Simulation summary

Task: estimate the DFT (r2SCAN) result for half-Heusler MgCuSn.
Answer: enthalpy of formation -0.19 eV atom⁻¹

Task: estimate the DFT (r2SCAN) result for ordered Hf0.5Zr0.5Mo (Fm-3m).
Answer: largest atom-resolved magnetic moment 0.25 μB, saturation magnetisation μ_0M_s 0.11 T and magnitude of the spin polarization at the Fermi level 9 %

Q: What does r2SCAN, harmonic give for CaCu5 (P6/mmm) (element: Ca)?
A: The minimum optical phonon frequency at q = 0 (r2SCAN, imaginary given as negative) is 102 cm^-1, the largest vibrational wavenumber at the Brillouin-zone centre (r2SCAN, LO shift omitted) is 263 cm^-1, the min. cell-doubling phonon freq. (r2SCAN, imaginary as negative) is 53 cm^-1, the largest imaginary phonon frequency (r2SCAN, given as negative, 0 if none) is 0 cm^-1, the max. phonon freq. (r2SCAN) is 282 cm^-1 and the r²SCAN mean phonon frequency is 158 cm^-1.

Task: estimate the r2SCAN+rVV10 result for LaCoGe3 (I4mm).
Answer: spectral bandwidth of optical hyperbolicity 0.00 eV, C* 7, L* colour parameter 80, a* (+ red, − green) -2, CIELAB yellow-blue coordinate b* 7 and lowest plasma energy ħω_p over all polarisations 3.47 eV

Q: What does AMSET without the carriers' screening of phonons (r2SCAN's bands fitted to HSE06's, with spin-orbit coupling) give for In4(P2S6)3 (P21/c)?
A: The ratio of POP to total scattering rate for holes in the pristine crystal at T = 900 K is 96 %, the ratio of the maximum p-type power factor along the best axis to the worst-axis power factor at the same carrier concentration (AMSET, 900 K) is 7.4, the peak thermoelectric power factor (PF) for holes along the most favorable axis calculated with AMSET at 900 K is 3.2 μW/(cm K²), the AMSET electrical conductivity at 900 K for a hole concentration of 10¹⁹ cm⁻³ is 2 S/cm and the hole mobility at p = 10¹⁹ cm⁻³ and 900 K (AMSET) is 1 cm²/Vs.

Q: What does HSEsol give for CuCdAlTe3 (C222_1)?
A: The theoretical band gap is 1.92 eV.

Task: estimate the DFT (r2SCAN) result for the (10-14) surface plane of CaVO2 (R-3m).
Answer: surface formation energy 1.03 J m-2

Task: estimate the G0W0 with spin-orbit coupling result for HgAl2Te4 (I-4).
Answer: theoretical band gap 2.04 eV

Q: What does DFT (PBEsol) give for Sc7Ga2Te2 (C2/m)?
A: The cell volume per atom is 21.9 A^3/atom.

Task: estimate the Boltzmann equation in r2SCAN+rVV10 result for HfW2O8 (hafnium tungstate) (C2/m).
Answer: fractional contribution of intermode tunnelling to κ_ph at T = 300 K from the phonon Boltzmann equation in r2SCAN 9.12 %, max/min LTC anisotropy at 300 K (DFT-r2SCAN + BTE) 2.39, r2SCAN BTE phonon thermal conductivity κ_ph in the direction of poorest heat conduction at 300 K 1.99 W/mK, mean fractional phonon linewidth at T = 300 K from r²SCAN Boltzmann transport calculations 3.37 % and r²SCAN+rVV10 κ_l,avg at T = 300 K 3.76 W/mK

Q: What does r2SCAN+rVV10 give for the (130) surface of ThSn2 (Cmcm)?
A: The surface formation energy is 1.17 J m-2.

Q: What does DFT (r2SCAN) give for the (110) surface plane of ordered Mg0.75Hg0.25S (P-43m)?
A: The surface formation energy is 0.56 J m-2.